[PET-OMat-S (machine-learned potential)] ilmenite-type ZnTiO3 in R-3: V/N = 10.7 A^3/atom
[rVV10] NbWMoS6 in P3m1, +3% uniaxial strain along [11-20]: V/N = 19.2 A^3/atom